First-principles data

[AM05+SOC] ScTiRuFe (space group F-43m), lattice fixed to that of ScZrRuFe: density of electronic states g(E) within roughly 0.2 eV on either side of the Fermi level = 0.920 states/eV per atom, largest local spin magnetic moment μ_spin = 0.825 Bohr magnetons, maximum absolute local orbital moment = 0.054 Bohr magnetons
[DFT-HSE06] CaZnGa2Si (space group Imm2): density of electronic states g(E) within roughly 0.2 eV on either side of the Fermi level = 0.200 states/eV per atom
[DFT-PBEsol] BaVNiP2 (space group I-4m2): density of electronic states g(E) within roughly 0.2 eV on either side of the Fermi level = 0.452 states/eV per atom, spin polarization near the Fermi level = 49.28 %, modulus of rigidity (Hill average) = 47.56 GPa, VRH Young's modulus = 119.6 GPa, single-crystal elastic constant C11 = 158.6 GPa, single-crystal elastic constant C12 = 53.51 GPa
[DFT-r2SCAN] BaLaAu2Sn2 (space group P-3m1): density of electronic states g(E) within roughly 0.2 eV on either side of the Fermi level = 0.589 states/eV per atom, Drude plasma energy ħω_p averaged over directions = 2.932 eV, basal-plane Drude plasma energy ħω_p = 3.022 eV, Drude plasma energy ħω_p along the c axis = 2.744 eV, direction-averaged resistivity scaling figure of merit (ρ_0λ) = 24.95 10⁻¹⁶ Ω m², bulk resistivity × MFP, basal plane = 25.69 10⁻¹⁶ Ω m²